glassy germanium-antimony-tellurium-selenium (19 at.% Ge, 5 at.% Sb, 66.9 at.% Te and 9.1 at.% Se) by a learned potential => density 5.328 g/cm³, number density 28.541 atoms/nm³, mean coordination 2.625
glassy ZTO (Sn:Zn = 64:36) by r2SCAN+rVV10 (remark: a learned potential made the glass) => density 6.34 g/cm³